Formula  Symmetry  Case  Method  Remark  Maximum zone-center phonon frequency (no LO-TO splitting) [cm-1]
2H delafossite AlAuO2  -  -  PET-OMAD-S (machine-learned potential)  without LO-TO splitting  728
L10 AuCu  P4/mmm, no. 123  -  EAM (force field)  without LO-TO splitting  196
BAl3N2P2  P3m1  -  r2SCAN  without LO-TO splitting  1241
Cu2SeSnTe3Zn  Cm, no. 8  +2% biaxial strain in the (001) plane  r2SCAN  without LO-TO splitting  197
LiLuPdSn  F-43m, no. 216  on the lattice of LiLuNiSn  HSE06  without LO-TO splitting  382
AlAs2In3Sb2  P3m1, no. 156  -  PBEsol  without LO-TO splitting  327
Ga4InSb5  Imm2, no. 44  -  r2SCAN  without LO-TO splitting  219
FNa3Te  Pm-3m, no. 221  -2.4% biaxial strain in the (001) plane  LDA  without LO-TO splitting  312
CoSi2Zr  R-3m, no. 166  -  HSE06  without LO-TO splitting  410
Cd2N4PTl  Pmn21, no. 31  -  PET-OMat-S (machine-learned potential)  without LO-TO splitting  834
Mo2Pd5Ir  Amm2  +3.38% shear strain between [100] and [001]  PBEsol  without LO-TO splitting  234
Ag2Cu3Pt  P2/m, no. 10  -  PBEsol  without LO-TO splitting  235